Computed values

reduced-density amorphous InGaZnO4 (ρ = 5.24 g cm⁻³), Ga atom (neighbours O at 1.96, 1.97, 2.00 and 2.01 Å; H at 1.58 Å; nearest metal Zn at 2.93 Å; 1.58 Å from the defect) at interstitial H (charge -1; as H on metal; nearest metals Ga at 1.6 Å, In at 2.7 Å, Ga at 2.7 Å, Ga at 2.9 Å and Zn at 2.9 Å) / LAK on r²SCAN geometries (remark: such values missed their lab check; a learned potential made the glass; usually not the lowest form at this charge) / quadrupole coupling C_Q of ⁷¹Ga: -29.9 MHz / field-gradient asymmetry η: 0.74
alpha-quartz SiO2 (space group P3221), bromine-for-oxygen substitution, global-minimum configuration found for each charge state / DD-r²SCAN (remark: not checked against measurements) / relaxation volume (charge +1, Fermi level at the valence band top): 22.1 Å³ / relaxation volume (charge +1, Fermi level at the conduction band bottom): 42.8 Å³ / slope of the formation energy with tensile biaxial strain in the (001) plane (charge +1, Fermi level at the valence band top): -87 meV/% / slope of the formation energy with tensile strain under uniaxial stress along [100] (charge +1, Fermi level at the valence band top, minimum over orientations): -70 meV/% / slope of the formation energy with tensile strain under uniaxial stress along [100] (charge +1, Fermi level at the valence band top, maximum over orientations): -20 meV/%